dissociation of CFBr2I into CFBr2 and I in the gas phase by CCSD(T)//ωB97X-D3(BJ) (remark: not checked against measurements) → 0 K bond dissociation energy 1.85 eV
monolayer penta-PdSe2 (free-standing) containing Ag_Pd by rev-vdW-DF2 (remark: not checked against measurements) → formation energy when neutral (from fcc Ag and fcc Pd) 1.15 eV
amorphous In-Ga-Zn oxide (In:Ga:Zn = 2:1:2), Zn atom (bonded to 4 O; 1.97 Å from the defect) at an O vacancy (charge 0; the missing O was bonded to 2 Ga and 1 Zn; nearest metals Ga at 1.4 Å, Ga at 1.7 Å, Zn at 2.0 Å, Zn at 3.0 Å and In at 3.2 Å) by HSE06 on r2SCAN geometries (remark: such values missed their lab check; a learned potential made the glass) → ⁶⁷Zn NMR quadrupolar coupling parameter C_Q 17.7 MHz
amorphous InGaZnO4, O atom (bonded to 1 In and 2 Ga; 3.86 Å from the defect) at an O vacancy (charge +2; the missing O was bonded to 2 In and 1 Zn; nearest metals Zn at 2.1 Å, In at 2.2 Å, In at 2.4 Å, Ga at 3.1 Å and Ga at 3.4 Å) by LAK on r2SCAN geometries (remark: such values missed their lab check; a learned potential made the glass) → ¹⁷O quadrupole coupling C_Q (eQV_zz/h) 5.14 MHz